Computed values

transition-state theory on r²SCAN+rVV10 run on amorphous Al2O3 with 7.2×10¹⁴ OH/cm², SiH2Cl2 adsorbed, 1.11 nm² periodic slab model (remark: not checked against measurements; includes a surface proton's move; one patch of a glass that a learned potential made; the slab has a lower form) finished: E_a(molecular desorption, 250 °C) in the Arrhenius rate law = 0.97 eV, log10(ν_des / s⁻¹) for desorption of the intact molecule at 250 °C = 17.5, log10 of the molecular desorption rate constant in s⁻¹ at 150 °C = 6.0, log10 of the molecular desorption rate constant in s⁻¹ at 250 °C = 8.2, log10 of the molecular desorption rate constant in s⁻¹ at 350 °C = 9.7, log10 of the molecular desorption rate constant in s⁻¹ at 450 °C = 10.7
RPBE ΔSCF on r²SCAN+rVV10 geometries run on bare Co(0001), C atom (in C6H6N; bonded to H and 2 C; one of 2 alike) of the adsorbed product of the step aniline → NHPh* + H* (aniline dissociates at a bond to H), coverage 1.19 per nm² (remark: not checked against measurements; the product may have lower forms) finished: ΔBE(C 1s) vs. C bonded to H and 2 C in C6H5NH2(g) (heavy-neighbor distances 1.39 and 1.40 Å, adsorbate-free surface work function added) = -0.40 eV
r²SCAN+rVV10 run on sp²-bonded amorphous phase of BN, reaction B-N + HF → B-F + H-N of one molecule with one B-N bond, pre-reactive complex, one site selected for low E_TS: d(B–N) = 1.48 Å, CN(attacked B) = 3 N, CN(leaving N) = 3 B, angles to the bond 102° and 143° (remark: the glass is a bond-switching model) finished: net Bader charge of the boron atom under attack = 2.29 e, partial charge (Bader) on the leaving N = -2.24 e, QTAIM charge of the molecule's F atom = -0.80 e, net Bader charge on the transferring H = 0.72 e
r²SCAN+rVV10//rev-vdW-DF2 run on CN adlayer on the Al-terminated Al3Ta (110) facet, periodic surface cell of 1.4 square nanometres (remark: not checked against measurements; the surface itself rearranges; at best metastable in rev-vdW-DF2; lies above a mixture of thinner and denser layers in rev-vdW-DF2; may be far too high, as forms that rebuild the surface were set aside) finished: integral formation energy per adsorbate at 8.6 nm⁻² coverage, vs. CH4(g), NH3(g) and H2(g) = 2.88 eV
transition-state theory on r²SCAN+rVV10 run on amorphous MoO3 slab with a surface OH density of 4.1 per nm², modeling the native oxide on molybdenum, reaction O-H* + HfI4 → O-HfI3* + HI, 10 Pa gas pressure, 1.46 nm² cell (remark: this method missed its lab check on sticking probabilities; one patch of a glass that a learned potential made) finished: log10 of the reverse rate constant in s⁻¹ at 250 °C = 8.5, log10 of the reaction probability per surface collision at 250 °C = 0.0
r²SCAN ΔSCF on r²SCAN+rVV10 geometries run on clean GaN(10-10), C atom (in C2H6N; bonded to 3 H and N; one of 2 alike) of the adsorbed product of the step SiMe3(NMe2) → SiMe3* + NMe2*, θ = 1.01 nm⁻² (remark: its lab check passed, but had no case like this; the product may have lower forms) finished: BE(C 1s) relative to E_vac of the surface prior to adsorption (single-line experimental calibration) = 289.88 eV
HSE06 run on N_O defect in amorphous InGaZnO4, oxygen site, original nearest neighbors: Ga 1.89 Å, Zn 1.95 Å, In 2.12 Å (remark: a learned potential made the glass; not checked against measurements, and a related check on crystals missed; one site in one model) finished: O-vacancy filling reaction energy vs. ½N2 (q_empty = 0, q_filled = -1, E_F at CBM, favorable below zero) = -0.16 eV, O-vacancy filling reaction energy vs. ½N2 (q_empty = +2, q_filled = -1, E_F at CBM, favorable below zero) = -0.23 eV
ωB97M-V//PBE0-D3(BJ) run on the gas-phase reaction SiMe3(NHiPr) → SiMe3 + NHiPr (remark: not checked against measurements) finished: bond strength as the dissociation enthalpy at T = 298 K = 436.0 kJ/mol, ΔG_rxn at 298 K and 1 bar = 381 kJ/mol, ΔG_rxn at 500 K and 1 bar = 341 kJ/mol, ΔG_rxn at 700 K and 1 bar = 302 kJ/mol